Computed values

C_O with an additional H near the a-SiO2/a-InGaZnO4 interface, model 2 (3.7 angstroms inside the InGaZnO4 (amorphous) from interface 1) was studied in TASK (remark: one site in one model; a metastable level in HSE06; the glass itself may hold the carrier; includes a wider rearrangement of the stack; the same calculation in HSE06 missed its lab check), where its +1/0 CTL referenced to the VBM of amorphous InGaZnO4 equals 1.73 eV and its 0/-1 CTL referenced to the VBM of amorphous InGaZnO4 equals 0.88 eV.

substitutional nitrogen (N_O) with additional hydrogen near the a-Al2O3/a-InGaZnO4 heterointerface (2.7 angstroms inside the InGaZnO4 (amorphous) from interface 2) was studied in HISS (remark: one site in one model; a metastable level in HSE06; the passivant doesn't stay bonded at the defect; a nearby site is lower; a lower state of another sort isn't counted; includes a wider rearrangement of the stack; an unsure charge correction; the same calculation in HSE06 missed its lab check), where its +6/+5 CTL referenced to the VBM of amorphous InGaZnO4 equals 1.98 eV and its +5/+4 CTL referenced to the VBM of amorphous InGaZnO4 equals 2.15 eV.